compound & space group & system & theory & integrated spin magnetization in the atom's Voronoi volume [electrons] \\
\hline
4H-SiC & - & defect pair of Si-site vanadium and Si-site Mg, 4H polytype, charge -2, spin 1/2, on the quasi-cubic site of Si and the quasi-cubic site of Si, about C1 symmetry, nucleus: Si with 4 C at 1.81 to 1.91 Å, 3.1 Å from the atom with the most spin & DD-PBE0 on HSE06 geometries & 0.007 \\
monoclinic HfO2 & P21/c & Sr on Hf's site next to interstitial Cu, charge 0, spin 1/2, about C1 symmetry, nucleus: Cu with 4 O at 1.90 to 1.93 Å and 2 Hf at 2.55 Å, part of the defect and with the most spin & DD-PBE0 on HSE06 geometries & 0.618 \\